formula, space group, system, functional, remark, result
AlSb, F-43m, "vacancy on Sb's site, charge +3, no free-carrier scattering", HSE06 (partly with r2SCAN force constants) + T-matrix and Boltzmann transport, "the same calculation in r2SCAN missed its lab check on dopants that give free carriers; the defect's scattering is probably a little low; rough, as it's largely extrapolated to long waves; a lower structure may have been missed; this charge state may not be the stable one", "kL (300 K, defect conc. 1e21 cm⁻³) 4.07 W/mK"
atomic fluorine incorporated interstitially just below the (111)-oriented Ir surface, -, "least strongly bound atom of the F adlayer (10.3 nm⁻², 6 per cell), lowest-energy site at a depth of 2.15 to 4.3 Å, other adatoms remaining on the surface", rev-vdW-DF2, this method missed its lab check on pure metals, energy relative to the adsorbed state F* 6.18 eV
amorphous Al2O3 film surface with an areal OH density of 7.2/nm², -, "reaction Mo(CO)6 → Mo(CO)5* + CO at a full inhibitor layer of HCOOH (bound by HCOOH + OH* → CHO2* + H2O; 4.5 per nm²), less one molecule per cell,, 1.11 nm² supercell, gas pressure 10 Pa", transition-state theory on optB88-vdW//r2SCAN+rVV10, not checked against measurements; one patch of a glass that a learned potential made; the slab has a lower form; with estimated vibrations, "log10 k_fwd (k_fwd in s⁻¹, adsorbed reactant) at 250 °C -1.1"
bare Ru(0001) surface, -, "reaction HfCl4 → HfCl3* + Cl* at a full inhibitor layer of hexafluoroacetylacetone (enol) (bound by Hhfac → C5HO2F6* + ½ H2; 2.5 per nm²), less one molecule per cell,, surface cell area 1.57 nm²", r2SCAN+rVV10, not checked against measurements, "transition-state level, with the zero of energy at the separated reactants -2.54 eV; activation barrier relative to the adsorbed state 0.43 eV; ΔETS = ETS(with inhibitor) − ETS(without inhibitor), best site on each surface 0.28 eV; reaction energy to the adsorbed products, relative to the separated reactants -2.74 eV"
amorphous InGaZnO4 cooled from the melt at 270 K/ps, -, "O atom (bonded to 2 In and 1 Ga; 2.31 Å from the defect) at interstitial H (charge -1; as a hydroxyl; nearest metals Ga at 2.3 Å, Ga at 2.8 Å, In at 3.3 Å, In at 3.3 Å and In at 3.6 Å)", DFT-r2SCAN, "not checked against measurements; a learned potential made the glass; metals trap two of the electrons, and in HSE06 such forms are almost never as stable as charge +1; without the cell's charged background, about 0.2 eV higher per unit of positive charge; with the core hole its sign may differ", "initial-state O 1s core-level shift (CLS) from the mean O binding energy in the defect-free film -0.07 eV; initial-state contribution to the O 1s binding energy shift, referenced to the same atom with no defect present -0.01 eV"
gas-phase reaction ZnMe(NHMe) → ZnMe + NHMe, -, -, PBE0-D3(BJ), -, "Zn-L bond length in the reactant (L = leaving ligand, bound through N) 1.801 Å; total Wiberg-Mayer bond index to the leaving ligand 0.50; inverse compliance constant of the breaking bond 352 N/m; Bader charge of the leaving ligand in the reactant -0.56 e; electronic dissociation energy to unrelaxed fragments 321 kJ mol⁻¹"
Σ31 (651)[-111] symmetric tilt grain boundary in CsCl-type RhAl, -, -, DFT-PBEsol, not checked against measurements, GBE (grain boundary energy) 1.362 J m⁻²
amorphous ternary oxide containing indium and zinc in a mole ratio of 1 to 3, -, "Zn atom (bonded to 4 O; to 5 O without the defect; 3.71 Å from the defect) at an O vacancy (charge +2; the missing O was bonded to 1 In and 3 Zn; nearest metals Zn at 2.1 Å, In at 2.2 Å, Zn at 2.3 Å, Zn at 2.4 Å and In at 3.4 Å)", DFT-r2SCAN, such values missed their lab check; a learned potential made the glass; includes a lasting rearrangement of the glass, nuclear quadrupole coupling constant C_Q of ⁶⁷Zn 20.6 MHz; electric field gradient asymmetry parameter 0.81